With PBEsol, we obtain for CsNiAs (P-1) a mean atomic volume of 28.9 Å³/atom.